DFT results

formula, symmetry, method, Ga-site bond length averaged over the 4 nearest neighbours [Å]
Ga2S2Se3, Cm, r²SCAN+D3(BJ), 2.381